| Crystal | Symmetry | Functional | Result |
|---|---|---|---|
| LaRbTeSe | R3m, rhombohedral | r2SCAN+rVV10 shifted to the HSE06 gap | refractive index at 589 nm (E ⊥ c) 2.61; nc(589 nm) 2.40 |
| Ti4Nb4Zn | I4/mmm | r²SCAN | K0 140 GPa |